Simulation summary

We ran mBEEF on BeO (P42/mnm) (+3% biaxial strain in (100), no Poisson relaxation) and found that its hole conductivity effective mass (directional harmonic mean) is 1.348 m_0, its median photon energy hν for optical transitions is 14.90 eV, its strain energy is 19.66 meV atom⁻¹ and its mean in-plane stress (negative in compression) is 14.48 GPa. When AsOFCl2 (P21/c) is calculated with r²SCAN+D3(BJ) (remark: doubtful), the hole conductivity effective mass (directional harmonic mean) is 5.946 m_0. When BaZrPbO5 (C2/c) ((100)-plane biaxial strain: +0.5%) is calculated with r2SCAN meta-GGA, the hole conductivity effective mass (directional harmonic mean) is 0.763 m_0, the strain energy is 0.376 meV atom⁻¹ and the mean in-plane stress (negative in compression) is 1.002 GPa. We ran DFT (PBEsol) on Y2GaAlN4 (C2/m) (+1% uniaxial strain along [010], other dimensions held) and found that its hole conductivity effective mass (directional harmonic mean) is 0.510 m_0, its strain energy is 1.112 meV atom⁻¹ and its uniaxial stress (tension positive) is 3.235 GPa. We ran r2SCAN meta-GGA on RbMnBiCl6 (P312) (remark: doubtful) and found that its hole conductivity effective mass (directional harmonic mean) is 4.541 m_0. We ran optPBE-vdW on andalusite (Al2SiO5) (+5.4% shear, axes [100] and [001]) and found that its hole conductivity effective mass (directional harmonic mean) is 3.381 m_0. We ran DFT-LDA on AsSF (P21) and found that its hole conductivity effective mass (directional harmonic mean) is 0.762 m_0. We ran r2SCAN meta-GGA on Zn2Sc3AlO8 (R-3m) (in the Zn2Ga3AlO8 lattice) and found that its hole conductivity effective mass (directional harmonic mean) is 1.045 m_0. When ZnAl2SnN4 (I-42m) is calculated with optPBE-vdW, the hole conductivity effective mass (directional harmonic mean) is 0.433 m_0, the polycrystalline shear modulus in the Voigt-Reuss-Hill approximation is 88.71 GPa, the modulus of elasticity (Hill average) is 224.7 GPa, the elastic stiffness c11 is 226.6 GPa and the elastic stiffness c12 is 126.5 GPa. When K2TiBr4I2 (C2/m) (pressure: 1.5 GPa) is calculated with WC, the hole conductivity effective mass (directional harmonic mean) is 0.950 m_0. When MgZn2SeTe2 (P3m1) is calculated with r2SCAN meta-GGA, the hole conductivity effective mass (directional harmonic mean) is 0.322 m_0. We ran r2SCAN meta-GGA on Pb5Ge3O8 (Cm) (remark: doubtful) and found that its hole conductivity effective mass (directional harmonic mean) is 1.601 m_0. We ran DFT (PBEsol) on CdGePSb (I212121) (in the CdGePAs lattice) (remark: doubtful: the gap is so narrow that the bands may be inverted) and found that its hole conductivity effective mass (directional harmonic mean) is 0.084 m_0. We ran AK13 on ordered GaSe0.5S0.5 (P2/m) (uniaxial strain ε = -0.5% along [010]) and found that its hole conductivity effective mass (directional harmonic mean) is 0.805 m_0. When BaHSI (P63mc) is calculated with PBEsol+D3(BJ) (remark: doubtful), the hole conductivity effective mass (directional harmonic mean) is 2.658 m_0. We ran rVV10 on C17H22B10 (P-1) (at 1.5 GPa) (remark: doubtful) and found that its hole conductivity effective mass (directional harmonic mean) is 3.046 m_0.